First-principles data

compound & symmetry & system & method & remark & axial ⁹¹Zr hyperfine coupling b (A∥ = a + 2b) [MHz] \\
\hline
monoclinic ZrO2 & P21/c & interstitial F next to interstitial H, charge +1, spin 1/2, about C1 symmetry, nucleus: Zr with 7 O at 2.07 to 2.24 Å, 2.19 Å from the atom with the most spin & DD-PBE0 on HSE06 geometries & the isotropic part lacks core polarization & 0.60 \\